Crystal  Case  Theory  Remark  Result
tetragonal SrTiO3(001) (clean, TiO2-terminated)  etch step *OH + *OH → *O + H2O(g) (H2O forming from OH and a neighbouring OH; once the site has reacted with 2 HCl), 1.21 nm² cell  HSE06-D3(BJ)//r2SCAN+rVV10  not checked against measurements; a better way to the gas may need less; the initial surface may have a lower form  largest cumulative energy rise from any state to a later one on the reaction and desorption pathway 1.99 eV
Ru(0001) with a terrace I coverage of 1.0 nm⁻²  etch step *RuI + *I → RuI2(g) (the Ru is an adatom, and takes I from the terrace), 1.01 nm² cell  rev-vdW-DF2//r2SCAN+rVV10  not checked against measurements; its electronic state is in doubt; the initial surface has a lower form; the open-shell product is less sure  largest cumulative energy rise from any state to a later one on the reaction and desorption pathway 6.27 eV
outward diffusion of N at the Al/Rh-terminated RhAl(110) surface  1.3 N atoms/nm², from its most stable site up to 2.15 Å deep to that on the surface  RPBE on rescaled rev-vdW-DF2 geometries  not checked against measurements  Ea (overall, without ZPE) 0.18 eV
RuAl(110) with a terrace F coverage of 9.0 nm⁻²  etch step *RuF4 + *F → RuF5(g) (the Ru is an adatom, and takes F from the terrace), 1.00 nm² cell  r2SCAN+rVV10  not checked against measurements; includes a rearrangement of the surface; its electronic state is in doubt; other bonds change too; r2SCAN+rVV10's magnetism here may be an artefact; the open-shell product is less sure  largest cumulative energy rise from any state to a later one on the reaction and desorption pathway 6.81 eV
α-cristobalite SiO2(101) with 4.9 single silanols per nm²  reaction O-Ta(OEt)4* + H2O → O-Ta(OH)(OEt)3* + EtOH (co-reactant's ligand exchange; following O-H* + Ta(OEt)5 → O-Ta(OEt)4* + EtOH; the grafted Ta is bonded to one O and one OH of the surface), 1.63 nm² cell  HSE06-D3(BJ)//r2SCAN+rVV10 with a ωB97M-V cluster correction  r2SCAN+rVV10 missed its lab check on barriers; the path ends above the lowest product, and the step's own rise may be far lower  overall barrier Eb (biggest climb from any state to a downstream state, up to and including desorption) 1.45 eV
hydroxylated monoclinic HfO2(-111) with 2.3 terminal and 2.3 bridging OH/nm²  reaction O-H* + O-Zr(NMe2)3* → (O)2Zr(NMe2)2* + HNMe2 (later ligand exchange; following O-H* + Zr(NMe2)4 → O-Zr(NMe2)3* + HNMe2; the grafted Zr is bonded to two O of the surface), 1.31 nm² cell  HSE06-D3(BJ)//r2SCAN+rVV10  r2SCAN+rVV10 missed its lab check on barriers; other bonds change too; the path ends above the lowest product, and the step's own rise may be far lower  max(Ej − Ei) over all states i and later states j of the reaction path, including the desorbed state 1.96 eV
H-covered Ge(001)-2×1  reaction GeH3(g) + H* → GeH4(g) (abstraction by a radical) at a surface Sn atom next to Ge, 2.56 nm² cell  RPBE//r2SCAN+rVV10  r2SCAN+rVV10 missed its lab check on barriers; no saddle was found  max(Ej − Ei) over all states i and later states j of the reaction path, including the desorbed state 0.00 eV
outward diffusion of F at the Sc-terminated ScSi(010) surface  axes c < a < b, 1.7 F atoms/nm², from its most stable site 2.15 to 4.3 Å deep to that up to 2.15 Å deep  r2SCAN+rVV10 on rescaled rev-vdW-DF2 geometries  not checked against measurements  Ea (overall, without ZPE) 1.91 eV
O diffusion into the Co/Si-terminated CoSi(100) surface  the most weakly bound atom of an adsorbed layer of 5.1 O atoms/nm² (4 per cell), with the others left on the surface, from its most stable site on the surface to that up to 2.15 Å deep  RPBE on rescaled rev-vdW-DF2 geometries  not checked against measurements; the saddle leads to a state with another adatom moved  Ea (overall, without ZPE) 1.89 eV
Ta(110) with 3.3 Br per nm² on its terrace  etch step *TaBr + *Br → TaBr2(g) (the Ta is an adatom, and takes Br from the terrace), 1.23 nm² cell  rev-vdW-DF2//r2SCAN+rVV10  not checked against measurements; its electronic state is in doubt; the open-shell product is less sure; the saddle may be that of another motion  largest cumulative energy rise from any state to a later one on the reaction and desorption pathway 5.79 eV
bare α-Al2O3(1-102)  etch step *OH + *OH → *O + H2O(g) (H2O forming from OH and a neighbouring OH; once the site has reacted with 2 HBr), 1.22 nm² cell  RPBE//r2SCAN+rVV10  not checked against measurements; a higher saddle may lie on the way; includes a rearrangement after desorption; the initial surface may have a lower form  max(E_later − E_earlier) over all pairs of states on the reaction pathway, desorption included 2.19 eV
5-fold site on the ScF3(100) surface  ligand transfer F* + Sn(acac)2 → acac* + SnF(acac), which hands acac to a top Sc atom (originally bonded to 5 F), 1.62 nm² cell  rev-vdW-DF2//r2SCAN+rVV10  r2SCAN+rVV10 missed its lab check on barriers; a higher saddle may lie on the way; a lower path may exist; the product has a lower form; the saddle covers only a later part of the step  largest cumulative energy rise from any state to a later one on the reaction and desorption pathway 1.84 eV
hydroxylated m-ZrO2(001) with 7.5 bridging OH per nm²  reaction O-Zr(NMe2)3* + H2O → O-Zr(NMe2)2(OH)* + HNMe2 (co-reactant's ligand exchange; following O-H* + Zr(NMe2)4 → O-Zr(NMe2)3* + HNMe2; the grafted Zr is bonded to two O and one OH of the surface), 1.07 nm² cell  RPBE//r2SCAN+rVV10  r2SCAN+rVV10 missed its lab check on barriers; a higher saddle may lie on the way; a lower path may exist; the barrier may be largely the molecule's release from another site; the path ends above the lowest product, and the step's own rise may be far lower  overall barrier Eb (biggest climb from any state to a downstream state, up to and including desorption) 0.97 eV
inward diffusion of H at the Si-terminated MnP-type RhSi(011) surface  axes b < a < c, the most weakly bound atom of an adsorbed layer of 10.1 H atoms/nm² (8 per cell), with the others left on the surface, from its most stable site on the surface to that up to 2.15 Å deep  BEEF-vdW on rescaled rev-vdW-DF2 geometries  not checked against measurements  Ea (overall, without ZPE) 1.00 eV
F out-diffusion at Al-terminated NiAl(100)  the most weakly bound atom of an adsorbed layer of 4.5 F atoms/nm² (3 per cell), with the others left on the surface, from its most stable site 2.15 to 4.3 Å deep to that up to 2.15 Å deep  r2SCAN+rVV10 on rescaled rev-vdW-DF2 geometries  not checked against measurements  Ea (overall, without ZPE) 0.15 eV
outward diffusion of H at the Pd(111) surface  the most weakly bound atom of an adsorbed layer of 15.1 H atoms/nm² (9 per cell), with the others left on the surface, from its most stable site 2.15 to 4.3 Å deep to that up to 2.15 Å deep  RPBE on rescaled rev-vdW-DF2 geometries  not checked against measurements  Ea (overall, without ZPE) 0.12 eV
N out-diffusion at the W(100) surface  1.2 N atoms/nm², from its most stable site 2.15 to 4.3 Å deep to that up to 2.15 Å deep  rev-vdW-DF2  this method missed its lab check  Ea (overall, without ZPE) 0.78 eV; zero-point vibrational energy (ZPVE) correction to the barrier height -0.03 eV; frequency prefactor evaluated at 300 °C 7.3e+12 s⁻¹
5-fold site on the GaF3(01-12) surface  ligand transfer F* + AlCl(CH3)2 → CH3* + AlFCl(CH3), which hands CH3 to a top Ga atom (originally bonded to 5 F), 2.01 nm² cell  r2SCAN+rVV10  this method missed its lab check on barriers; a more strongly bound state lies off this path  largest cumulative energy rise from any state to a later one on the reaction and desorption pathway 2.43 eV
clean rutile GeO2(110) surface  etch step *Ge + *OH + HBr(g) → *Ge-Br + H2O(g) (HBr turning OH into H2O; once the site has reacted with 1 HBr), 1.07 nm² cell  HSE06-D3(BJ)//r2SCAN+rVV10  not checked against measurements; a better way to the gas may need less; sensitive to the slab's thickness  max(E_later − E_earlier) over all pairs of states on the reaction pathway, desorption included 2.07 eV
amorphous AlOF  ligand transfer F* + BBr3 → Br* + BFBr2, which hands Br to a top Al atom (originally bonded to 4 F and 2 O), 1.39 nm² cell  HSE06-D3(BJ)//r2SCAN+rVV10  r2SCAN+rVV10 missed its lab check on barriers; a lower path may exist; includes a rearrangement after desorption; one site of one small amorphous model; the saddle may be that of another motion; the starting site has a lower form  largest cumulative energy rise from any state to a later one on the reaction and desorption pathway 1.05 eV
H-covered GaP(001)-2×2  reaction Ga(C2H5)3(g) + H* → Ga(C2H5)2* + C2H6(g) (exchange with a surface group; the molecule's C atom bonds to the surface group's H atom, and the rest of the molecule stays on the surface) at a surface P atom, one H on each dimer, 1.18 nm² cell  rev-vdW-DF2//r2SCAN+rVV10  not checked against measurements; includes a rearrangement after desorption  max(Ej − Ei) over all states i and later states j of the reaction path, including the desorbed state 0.79 eV
outward diffusion of O at the Ni/Si-terminated NiSi(010) surface  axes b < a < c, 1.7 O atoms/nm², from its most stable site 2.15 to 4.3 Å deep to that up to 2.15 Å deep  BEEF-vdW on rescaled rev-vdW-DF2 geometries  not checked against measurements; metastable, as a structure with a displaced host atom lies lower; the saddle leads to a state with a displaced host atom  Ea (overall, without ZPE) 0.10 eV
hydroxylated bixbyite In2O3 (111) surface at a bridging-OH density of 3.4 nm⁻²  etch step *In + *OH + HF(g) → *In-F + H2O(g) (HF turning OH into H2O), 1.78 nm² cell  HSE06-D3(BJ)//r2SCAN+rVV10  not checked against measurements; a higher saddle may lie on the way; includes a rearrangement after desorption; no saddle was found; the barrier from the intact adsorbed state is unknown  max(E_later − E_earlier) over all pairs of states on the reaction pathway, desorption included 0.86 eV
SnF4(001)  ligand transfer F* + Ga(CH3)3 → CH3* + GaF(CH3)2, which hands CH3 to a top Sn atom (originally bonded to 6 F), 1.65 nm² cell  rev-vdW-DF2//r2SCAN+rVV10  r2SCAN+rVV10 missed its lab check on barriers; a more strongly bound state lies off this path  largest cumulative energy rise from any state to a later one on the reaction and desorption pathway 0.94 eV
Si(100)-(2×1), with one H on each dimer atom  reaction Si-H* + Sb(OEt)3 → Si-Sb(OEt)2* + EtOH (ligand exchange on a hydrogen-ended surface), 1.18 nm² cell  r2SCAN+rVV10  not checked against measurements; includes a rearrangement after desorption  max(Ej − Ei) over all states i and later states j of the reaction path, including the desorbed state 0.91 eV
hydroxyl-terminated β-Ga2O3(010), 5.8 terminal OH and 5.8 bridging OH per nm²  reaction O-Ga(NMe2)2* + H2O → O-Ga(NMe2)(OH)* + HNMe2 (co-reactant's ligand exchange; following O-H* + Ga(NMe2)3 → O-Ga(NMe2)2* + HNMe2; the grafted Ga is bonded to one O and one OH of the surface), 1.37 nm² cell  rev-vdW-DF2//r2SCAN+rVV10  r2SCAN+rVV10 missed its lab check on barriers; a higher saddle may lie on the way; other bonds change too; the path ends above the lowest product, and the step's own rise may be far lower; the saddle covers only a later part of the step  max(Ej − Ei) over all states i and later states j of the reaction path, including the desorbed state 0.83 eV
N out-diffusion at Si-terminated PtSi(011)  axes b < a < c, 1.3 N atoms/nm², from its most stable site 2.37 to 4.73 Å deep to that up to 2.37 Å deep  rev-vdW-DF2  not checked against measurements  Ea (overall, without ZPE) 0.90 eV; zero-point vibrational energy (ZPVE) correction to the barrier height -0.03 eV; frequency prefactor evaluated at 300 °C 9.4e+12 s⁻¹
B out-diffusion at the Rh(100) surface  1.7 B atoms/nm², from its most stable site 2.15 to 4.3 Å deep to that up to 2.15 Å deep  rev-vdW-DF2  not checked against measurements  Ea (overall, without ZPE) 1.93 eV; zero-point vibrational energy (ZPVE) correction to the barrier height -0.04 eV; frequency prefactor evaluated at 300 °C 1.1e+13 s⁻¹
outward diffusion of N at the Si-terminated NiSi2(111) surface  the most weakly bound atom of an adsorbed layer of 5.9 N atoms/nm² (3 per cell), with the others left on the surface, from its most stable site up to 2.58 Å deep to that on the surface  r2SCAN+rVV10 on rescaled rev-vdW-DF2 geometries  not checked against measurements; the layer reconstructs the surface, and other reconstructions may be lower; a whole plane shifted sideways, so it may depend on the slab's size; the saddle leads to a state with a displaced host atom  Ea (overall, without ZPE) 1.28 eV
diffusion of subsurface F toward the Al-terminated θ-CuAl2(001) surface  the most weakly bound atom of an adsorbed layer of 9.6 F atoms/nm² (7 per cell), with the others left on the surface, from its most stable site up to 2.15 Å deep to that on the surface  RPBE on rescaled rev-vdW-DF2 geometries  not checked against measurements; the layer reconstructs the surface, and other reconstructions may be lower; a whole plane shifted sideways, so it may depend on the slab's size; metastable, as a structure with a displaced host atom lies lower; the saddle leads to a state with a displaced host atom  Ea (overall, without ZPE) 0.36 eV
ZrF4 (β polymorph), (-111) surface  ligand transfer F* + Ga(CH3)3 → CH3* + GaF(CH3)2, which hands CH3 to a top Zr atom (originally bonded to 6 F), 1.80 nm² cell  rev-vdW-DF2//r2SCAN+rVV10  r2SCAN+rVV10 missed its lab check on barriers; a higher saddle may lie on the way; a lower path may exist; a more strongly bound state lies off this path  largest cumulative energy rise from any state to a later one on the reaction and desorption pathway 1.57 eV
pristine RuO2(110) surface  etch step *OH + *OH → *O + H2O(g) (H2O forming from OH and a neighbouring OH; once the site has reacted with 2 HBr), 1.18 nm² cell  rev-vdW-DF2//r2SCAN+rVV10  not checked against measurements; a better way to the gas may need less; its electronic state is in doubt; r2SCAN+rVV10's magnetism here may be an artefact; the initial surface may have a lower form  largest cumulative energy rise from any state to a later one on the reaction and desorption pathway 2.73 eV